With HSE06-D3(BJ)//r²SCAN+rVV10 with a CCSD(T) cluster correction, we obtain for the etch step (*Si)2(*SiCl)SiCl + HF(g) → (*Si)2(*SiCl)SiF + HCl(g) (HF replacing Cl) on Cl-Si(100) surface (2×1, 1 Cl on each dimer atom) (cell area 1.18 nm²) (remark: r2SCAN+rVV10 missed its lab check on barriers) a forward barrier from the adsorbed state of 1.38 eV, a transition-state energy relative to the separated reactants of 1.27 eV and an energy barrier for the back reaction from the adsorbed product complex of 1.55 eV.

Calculations on the reaction Si-H* + HfCl4 → Si-Cl* + HfHCl3 on Si-H-terminated α-cristobalite SiO₂(101) (4.9 groups/nm²) (surface cell area 1.63 nm²) with HSE06-D3(BJ)//r²SCAN+rVV10 (remark: r2SCAN+rVV10 missed its lab check on barriers) yield an activation energy E_a referenced to the adsorbed state of 1.07 eV and a transition-state energy relative to the separated reactants of 0.52 eV.